At the ωB97M-V//ωB97X-D3(BJ) level, gaseous SbCl2(SMe) (name: dichloro(methanethiolato)antimony) shows a Sb 5p contribution to the orbital occupied by the extra electron at the optimized anion geometry of 73 %, a S 3p contribution to the orbital occupied by the extra electron at the optimized anion geometry of 14 %, a Cl 3p contribution to the orbital occupied by the extra electron at the optimized anion geometry of 11 % and an RMS radius of the excess-electron orbital in the relaxed anion of 2.0 angstrom.

According to ωB97M-V//ωB97X-D3(BJ), gaseous SbClBr (name: bromochloroantimony) (remark: a ground state's spin is unsure) has a Sb 5p contribution to the orbital occupied by the extra electron at the optimized anion geometry of 81 %, a Br 4p contribution to the orbital occupied by the extra electron at the optimized anion geometry of 10 %, a Cl 3p contribution to the orbital occupied by the extra electron at the optimized anion geometry of 8 % and an RMS radius of the excess-electron orbital in the relaxed anion of 2.0 angstrom.

According to ωB97M-V//ωB97X-D3(BJ), gaseous SbCl2(NCO) (name: dichloro(isocyanato)antimony) has a Sb 5p contribution to the orbital occupied by the extra electron at the optimized anion geometry of 77 %, a Cl 3p contribution to the orbital occupied by the extra electron at the optimized anion geometry of 14 % and an RMS radius of the excess-electron orbital in the relaxed anion of 2.0 angstrom.

At the ωB97M-V//ωB97X-D3(BJ) level, gaseous Sb(SiMe3)3 (name: tris(trimethylsilyl)antimony) (remark: the ion is at best metastable) shows a Sb 5p contribution to the orbital occupied by the extra electron at the optimized anion geometry of 36 %, a Si 3p contribution to the orbital occupied by the extra electron at the optimized anion geometry of 29 %, a Si 3s contribution to the orbital occupied by the extra electron at the optimized anion geometry of 15 %, a C 2p contribution to the orbital occupied by the extra electron at the optimized anion geometry of 5 %, a H 1s contribution to the orbital occupied by the extra electron at the optimized anion geometry of 5 % and a share of the attached electron's orbital in the relaxed anion not accounted for by the isolated atoms' occupied shells of 6 %.

According to ωB97M-V//ωB97X-D3(BJ), gaseous SbF2 (name: antimony difluoride) has a Sb 5p contribution to the orbital occupied by the extra electron at the optimized anion geometry of 90 %, a F 2p contribution to the orbital occupied by the extra electron at the optimized anion geometry of 8 % and an RMS radius of the excess-electron orbital in the relaxed anion of 1.9 angstrom.

According to ωB97M-V//ωB97X-D3(BJ), gaseous Sb(SiMe3)2 (name: bis(trimethylsilyl)antimony) has a Sb 5p contribution to the orbital occupied by the extra electron at the optimized anion geometry of 87 %, a Si 3p contribution to the orbital occupied by the extra electron at the optimized anion geometry of 5 % and an RMS radius of the excess-electron orbital in the relaxed anion of 2.0 angstrom.

At the ωB97M-V//ωB97X-D3(BJ) level, gaseous SbH2F (name: fluorodihydridoantimony) shows a Sb 5p contribution to the orbital occupied by the extra electron at the optimized anion geometry of 78 %, a F 2p contribution to the orbital occupied by the extra electron at the optimized anion geometry of 10 %, a H 1s contribution to the orbital occupied by the extra electron at the optimized anion geometry of 7 % and an RMS radius of the excess-electron orbital in the relaxed anion of 2.0 angstrom.

According to ωB97M-V//ωB97X-D3(BJ), gaseous Sb(OMe)2 (name: dimethoxoantimony) has a Sb 5p contribution to the orbital occupied by the extra electron at the optimized anion geometry of 92 % and an RMS radius of the excess-electron orbital in the relaxed anion of 2.0 angstrom.

At the ωB97M-V//ωB97X-D3(BJ) level, gaseous SbCl2(SH) (name: dichloro(sulfanyl)antimony) shows a Sb 5p contribution to the orbital occupied by the extra electron at the optimized anion geometry of 74 %, a S 3p contribution to the orbital occupied by the extra electron at the optimized anion geometry of 13 %, a Cl 3p contribution to the orbital occupied by the extra electron at the optimized anion geometry of 11 % and an RMS radius of the excess-electron orbital in the relaxed anion of 2.0 angstrom.

At the ωB97M-V//ωB97X-D3(BJ) level, gaseous Sb(vinyl)Cl2 (name: dichloro(vinyl)antimony) shows a Sb 5p contribution to the orbital occupied by the extra electron at the optimized anion geometry of 77 %, a Cl 3p contribution to the orbital occupied by the extra electron at the optimized anion geometry of 12 %, a C 2p contribution to the orbital occupied by the extra electron at the optimized anion geometry of 10 % and an RMS radius of the excess-electron orbital in the relaxed anion of 2.0 angstrom.

At the ωB97M-V//ωB97X-D3(BJ) level, gaseous SbBr (name: antimony monobromide) shows a Sb 5p contribution to the orbital occupied by the extra electron at the optimized anion geometry of 94 %, a Br 4p contribution to the orbital occupied by the extra electron at the optimized anion geometry of 5 % and an RMS radius of the excess-electron orbital in the relaxed anion of 2.0 angstrom.

At the ωB97M-V//ωB97X-D3(BJ) level, gaseous Sb(NMe2)2 (name: bis(dimethylamido)antimony) shows a Sb 5p contribution to the orbital occupied by the extra electron at the optimized anion geometry of 96 % and an RMS radius of the excess-electron orbital in the relaxed anion of 2.0 angstrom.

At the ωB97M-V//ωB97X-D3(BJ) level, gaseous Sb4 (name: tetraantimony) shows a Sb 5p contribution to the orbital occupied by the extra electron at the optimized anion geometry of 96 % and an RMS radius of the excess-electron orbital in the relaxed anion of 2.7 angstrom.

At the ωB97M-V//ωB97X-D3(BJ) level, gaseous Sb(SH)3 (name: tris(sulfanyl)antimony) shows a Sb 5p contribution to the orbital occupied by the extra electron at the optimized anion geometry of 68 %, a S 3p contribution to the orbital occupied by the extra electron at the optimized anion geometry of 30 % and an RMS radius of the excess-electron orbital in the relaxed anion of 2.2 angstrom.

According to ωB97M-V//ωB97X-D3(BJ), gaseous SbH2Br (name: bromodihydridoantimony) has a Sb 5p contribution to the orbital occupied by the extra electron at the optimized anion geometry of 70 %, a Br 4p contribution to the orbital occupied by the extra electron at the optimized anion geometry of 25 % and an RMS radius of the excess-electron orbital in the relaxed anion of 2.4 angstrom.